First-principles data

Compound & Space group & System & Method & Remark & Core-level Na 1s binding-energy shift (relative to Na on In's site at charge -2) [eV] \\
\hline
bixbyite In2O3 & Ia-3 & Na on In's site, charge 0, on the In site with 6 O at 2.13 to 2.23 Å, atom: Na with 6 O at 2.22 to 2.31 Å, part of the defect & PBEsol ΔSCF on r2SCAN geometries & such values missed their lab check, which had only other elements & 0.59 \\